Task: estimate the DFT-HSE06 result for F on O's site next to Y on Hf's site in monoclinic HfO2 in P21/c (charge +1, spin 1/2, on the O site with 3 Hf at a mean 2.08 Å, about C1 symmetry, nucleus: Hf with 7 O at 2.04 to 2.25 Å, 3.49 Å from the atom with the most spin) (remark: the isotropic part lacks core polarization).
Answer: principal component of A(¹⁷⁷Hf) with the smallest absolute value -4.03 MHz, hafnium-177 hyperfine interaction tensor eigenvalue with the middle absolute value -4.14 MHz and ¹⁷⁷Hf HFC principal value A_ii (greatest in magnitude) -4.29 MHz